crystal; symmetry; theory; volume [Å^3/atom]
TaPt6Sn; #123; BEEF-vdW; 16.7
Hg2Mg2Se3Te; #115; LDA; 28.0